Calculated properties

Crystal & Space group & System & Theory & Remark & Result \\
\hline
ruthenium aluminide (RuAl) & Pm-3m, no. 221 & freestanding (110) thin film (t = 4.01 nm), thickness of 19 atomic planes & RPBE on rescaled r2SCAN geometries & a slightly lower magnetic state may exist & N(E_F) 0.902 states/(eV atom) \\
Mg and Si co-doped wurtzite GaN (16.7% and 16.7% of cation sites, respectively) & - & (0001) film, ε_xx = ε_yy = +2%, single SQS cell (Ga32Mg8Si8N48), lowest unconstrained switching pathway found, 48 f.u. switched & r2SCAN+rVV10 & - & volume per cation at the transition state 23.20 Å^3; c/a ratio in the transition-state geometry 1.593; calculated E_g (at the transition state) 2.15 eV \\